Computed values

tetragonal BaSr₂GaO in P4/mmm, No. 123 was studied in r²SCAN+rVV10, where its electron occupation of the 5p subshell per barium atom equals 5.9, its centroid of the occupied Ba 5p PDOS (EF = 0) equals -13.81 eV, its electron occupation of the 4s subshell per gallium atom equals 1.6, its centroid of the occupied Ga 4s PDOS (EF = 0) equals -5.39 eV, its electron occupation of the 4p subshell per gallium atom equals 3.3 and its centroid of the occupied Ga 4p PDOS (EF = 0) equals -0.82 eV.
monoclinic FrSO₃F in P2₁/c, No. 14 was studied in r2SCAN, where its electron occupation of the 3p subshell per sulfur atom equals 1.3, its occupied S 3p band center relative to the valence band maximum equals -5.79 eV, its electron occupation of the 2p subshell per oxygen atom equals 4.9, its occupied O 2p band center relative to the valence band maximum equals -2.45 eV, its electron occupation of the 2p subshell per fluorine atom equals 5.5 and its occupied F 2p band center relative to the valence band maximum equals -4.64 eV.
Ca3PdPt2 in Cmmm was studied in r2SCAN, where its electron occupation of the 4d subshell per palladium atom equals 9.7, its centroid of the occupied Pd 4d PDOS (EF = 0) equals -2.51 eV, its electron occupation of the 5d subshell per platinum atom equals 9.5 and its centroid of the occupied Pt 5d PDOS (EF = 0) equals -2.55 eV.
orthorhombic Ca₂ScInO₅ in Cmc2₁, No. 36 was studied in r2SCAN, where its electron occupation of the 2p subshell per oxygen atom equals 5.1 and its occupied O 2p band center relative to the valence band maximum equals -1.60 eV.
Within r2SCAN, orthorhombic LiNb₂O₅ in Cmcm, No. 63 is found to have an electron occupation of the 4d subshell per niobium atom of 2.7, a centroid of the occupied Nb 4d PDOS (EF = 0) of -6.64 eV, an electron occupation of the 2p subshell per oxygen atom of 4.9 and a centroid of the occupied O 2p PDOS (EF = 0) of -6.26 eV.
SrSb2 in P21/m was studied in r²SCAN+rVV10, where its electron occupation of the 5s subshell per antimony atom equals 1.8, its centroid of the occupied Sb 5s PDOS (EF = 0) equals -9.56 eV, its electron occupation of the 5p subshell per antimony atom equals 3.8 and its centroid of the occupied Sb 5p PDOS (EF = 0) equals -2.91 eV.
Within r²SCAN+rVV10, monoclinic ZrSe₂S in P2₁/m, No. 11 is found to have an electron occupation of the 4d subshell per zirconium atom of 2.8, an electron occupation of the 4p subshell per selenium atom of 4.4, an occupied Se 4p band center relative to the valence band maximum of -2.83 eV, an electron occupation of the 3p subshell per sulfur atom of 4.3 and an occupied S 3p band center relative to the valence band maximum of -3.58 eV.
Within r2SCAN, orthorhombic Ta₆Nb₅W in Immm, No. 71 is found to have an electron occupation of the 5d subshell per tantalum atom of 4.0, a centroid of the occupied Ta 5d PDOS (EF = 0) of -1.71 eV, an electron occupation of the 4d subshell per niobium atom of 4.3, a centroid of the occupied Nb 4d PDOS (EF = 0) of -1.72 eV, an electron occupation of the 5d subshell per tungsten atom of 5.0 and a centroid of the occupied W 5d PDOS (EF = 0) of -1.95 eV.